DFT results

An O atom (of a hydroxyl; neighbours Ga at 2.09 Å (which has 5 O), In at 2.11 Å (5 O), Zn at 2.23 Å (5 O); H at 0.991 Å; 0.99 Å from the defect) at interstitial H (charge +1; as a hydroxyl; nearest metals In at 2.5 Å, Ga at 2.6 Å, Ga at 2.7 Å, Zn at 2.7 Å and In at 3.0 Å) in InGaZnO₄ in the amorphous phase (1 eV smearing, energy calibration from the experimental ZnO peak position) was studied in LAK with a full core hole on r²SCAN geometries (remark: not checked against measurements; a learned potential made the glass), where its O K-edge XAS peak cross-section (1st of 2 peaks) equals 1.21 Mb and its σ_abs at O K-edge peak 2 of 2 equals 1.20 Mb.